Computed values

Formula & Case & Method & Remark & net Hf GPC at 100 °C [atoms/nm²] & net Si GPC at 100 °C [atoms/nm²] \\
\hline
thermal ALD of HfSi on Si-terminated HfSi(210) (axes b < c < a) from HfCpCl3, then Si2Cl6, then H2 & doses: 10 Pa for 2 s then 100 Pa for 10 s then 100 Pa for 10 s, with 5 s purges & a mean-field microkinetic model on r2SCAN+rVV10//rev-vdW-DF2 (worse than guessing on published processes) & this model missed its lab check; the model has no sink for the precursor's carbon, so any that stays limits growth; some by-products' volatility is assumed; no growth of HfSi, with solid HfC favoured; that may be false, as this functional puts deposition too far uphill & 0.00 & 0.00 \\